[DFT-r2SCAN] Ba2La2O5 (space group P21/c), +1.5% biaxial strain in the (001) plane: strain energy = 2.947 meV atom⁻¹, average in-plane stress (tensile positive) = 1.862 GPa
[MEAM (force field)] Ni5CoFe4Mn2 (space group Pmm2, orthorhombic), uniaxial strain ε = -1% along [010]: strain energy = 0.589 meV atom⁻¹, σ (uniaxial, tension positive) = -1.595 GPa
[MACE-MPA-0 (machine-learned potential)] Ti5Cr (space group Cmmm), +3% shear strain between [001] and [010]: strain energy = 1.564 meV atom⁻¹, τ = 1.048 GPa
[MEAM (force field)] Ni5Cu7 (space group P3m1), +2.4% biaxial strain in the (0001) plane: strain energy = 12.32 meV atom⁻¹, average in-plane stress (tensile positive) = 6.702 GPa
[DFT (LDA)] CrFe4Rh (space group F-43m), +0.75% biaxial strain in the (001) plane (remark: doubtful): strain energy = 1.688 meV atom⁻¹, average in-plane stress (tensile positive) = 3.237 GPa
[DFT-PBEsol] SnHgAgCuTe4 (space group I-4, tetragonal), biaxially strained by +2.25% in the (001) plane: strain energy = 6.539 meV atom⁻¹, average in-plane stress (tensile positive) = 1.554 GPa
[PET-OMAD-S (machine-learned potential)] Zn2BaSi2O7 (space group Cmcm, orthorhombic), shear strain of +4.5% between the [100] and [001] directions: strain energy = 4.129 meV atom⁻¹, τ = 2.087 GPa
[MACE-MPA-0+D3(BJ) (machine-learned potential)] SiP2O6F2 (space group P-3, trigonal), biaxially strained by +0.75% in the (0001) plane: strain energy = 0.534 meV atom⁻¹, average in-plane stress (tensile positive) = 0.913 GPa
[PET-OMat-S (machine-learned potential)] Pb2Ti4O9F2 (space group C2/m), -2% biaxial strain in the (010) plane: strain energy = 5.405 meV atom⁻¹, average in-plane stress (tensile positive) = -3.417 GPa
[rVV10] CH3N3O2S (space group P-1, triclinic), uniaxial strain ε = +1% along [001]: strain energy = 0.034 meV atom⁻¹, σ (uniaxial, tension positive) = 0.091 GPa
[PET-OMat-S (machine-learned potential)] MgAl2O4 (space group R3m), -3.6% uniaxial strain along [11-20], other dimensions held: strain energy = 14.28 meV atom⁻¹, σ (uniaxial, tension positive) = -13.54 GPa
[DFT-PBEsol] CdPb6STe6 (space group R3m, rhombohedral), biaxially strained by -1% in the (0001) plane: strain energy = 1.317 meV atom⁻¹, average in-plane stress (tensile positive) = -0.659 GPa
[PET-OMat-S (machine-learned potential)] Ge5Si3C6 (space group Cm), -1% biaxial strain in the (001) plane: strain energy = 2.489 meV atom⁻¹, average in-plane stress (tensile positive) = -3.068 GPa
[PET-OMat-S (machine-learned potential)] PtIrRuMo3 (space group Amm2, orthorhombic), uniaxial strain ε = +1.2% along [001]: strain energy = 1.657 meV atom⁻¹, σ (uniaxial, tension positive) = 2.918 GPa
[SevenNet-0+D3(BJ) (machine-learned potential)] HfCdF6 (space group P4/mmm, tetragonal), -2.25% biaxial strain parallel to (001), zero out-of-plane strain: strain energy = 14.97 meV atom⁻¹, average in-plane stress (tensile positive) = -5.390 GPa
[DFT-r2SCAN] Rb2K2AgAuP2 (space group Pm), -0.75% biaxial strain in the (010) plane: strain energy = 0.535 meV atom⁻¹, average in-plane stress (tensile positive) = -0.372 GPa
[DFT-PBEsol] Ag2O3 (space group Fdd2), +3.38% shear strain between [010] and [001]: strain energy = 2.203 meV atom⁻¹, τ = 1.689 GPa
[DFT-PBEsol] MoNb2O8 (space group Cmm2, orthorhombic), biaxially strained by +2% in the (001) plane (remark: doubtful: two programs disagree under PBEsol): strain energy = 15.80 meV atom⁻¹
[PET-MAD-S 1.6 (machine-learned potential)] AlCu3 (space group P6_3/mmc, hexagonal), biaxially strained by -0.75% in the (10-10) plane: strain energy = 1.099 meV atom⁻¹, average in-plane stress (tensile positive) = -1.912 GPa
[r2SCAN+D3(BJ)] Pt2HfS2Se4 (space group P3m1, trigonal), biaxially strained by -1.6% in the (0001) plane: strain energy = 6.313 meV atom⁻¹, average in-plane stress (tensile positive) = -2.901 GPa
[PET-OMat-S (machine-learned potential)] WNi7 (space group P-6m2), -3% uniaxial strain along [1-100]: strain energy = 8.389 meV atom⁻¹, σ (uniaxial, tension positive) = -7.843 GPa
[CHGNet 0.3.0 (machine-learned potential)] MnScCsI6 (space group P312, trigonal), biaxially strained by +1.5% in the (0001) plane: strain energy = 0.813 meV atom⁻¹, average in-plane stress (tensile positive) = 0.183 GPa
[CHGNet 0.3.0 (machine-learned potential)] ReCs2F6 (space group P-3m1, trigonal), biaxially strained by +0.75% in the (0001) plane: strain energy = 0.246 meV atom⁻¹, average in-plane stress (tensile positive) = 0.246 GPa
[DFT-r2SCAN] Bi4CuPd3Sr2 (space group P-4m2, tetragonal), uniaxial strain ε = -2.4% along [100] (remark: doubtful): strain energy = 0.872 meV atom⁻¹
[DFT-r2SCAN] MgZrF6 (space group P4/mmm), +2.4% biaxial strain in the (001) plane: strain energy = 14.14 meV atom⁻¹, average in-plane stress (tensile positive) = 5.339 GPa
[DFT (LDA)] Ga2BPAs2 (space group Imm2), +2% biaxial strain in the (001) plane: strain energy = 7.299 meV atom⁻¹, average in-plane stress (tensile positive) = 3.116 GPa
[MACE-MPA-0 (machine-learned potential)] AlAg6Co (space group P4/mmm, tetragonal), biaxially strained by +0.75% in the (001) plane: strain energy = 0.509 meV atom⁻¹, average in-plane stress (tensile positive) = 0.635 GPa
[r2SCAN+D3(BJ)] KSbI4 (space group C2/m, monoclinic), biaxially strained by +0.75% in the (100) plane: strain energy = 0.305 meV atom⁻¹, average in-plane stress (tensile positive) = 0.166 GPa
[MACE-MPA-0 (machine-learned potential)] CuAu3Sc4 (space group P4/mmm, tetragonal), +1.5% biaxial strain parallel to (001), zero out-of-plane strain: strain energy = 4.770 meV atom⁻¹, average in-plane stress (tensile positive) = 2.600 GPa
[DFT-r2SCAN] cubic TiSrO3, biaxially strained by +2.4% in the (111) plane: strain energy = 16.17 meV atom⁻¹, average in-plane stress (tensile positive) = 8.763 GPa
[DFT-PBEsol] monoclinic ZrO2, -4.5% axial strain along [001] at fixed cross-section: strain energy = 16.21 meV atom⁻¹, σ (uniaxial, tension positive) = -9.350 GPa
[GAM] ordered HgS0.2Te0.8 (space group Imm2, orthorhombic), +3% biaxial strain parallel to (010), zero out-of-plane strain: strain energy = 11.44 meV atom⁻¹, average in-plane stress (tensile positive) = 1.652 GPa